Simulation summary

BLYP predicts that Ba2BiTaO6 (space group C2/m) (remark: doubtful) has a directionally averaged hole effective mass (harmonic mean) of 0.419 mₑ.
GGA-PBEsol gives Nb4Ir4Ga2BiSb (space group I-4) a directionally averaged hole effective mass (harmonic mean) of 0.397 mₑ.
DFT-LDA gives KNiO6I (space group P312) (+1.2% uniaxial strain along [0001]) (remark: doubtful) a directionally averaged hole effective mass (harmonic mean) of 4.099 mₑ.
vdW-DF-cx gives PtN2O2 (space group R-3m) a directionally averaged hole effective mass (harmonic mean) of 3.374 mₑ.